Computed values

formula & symmetry & case & method & Bader charge on Ni in the most stable configuration [e] & m_Ni, lowest-energy state [μ_B] & relaxation volume in the lowest-energy state [Å³] & shortest Ni-N distance in the lowest-energy state [Å] \\
\hline
NbN & P-6m2, #187 & vacancy-mediated Ni diffusion, substitutional on the Nb site, paired with V_Nb & DFT (r2SCAN) & 0.63 & 0 & -5.2 & 1.88 \\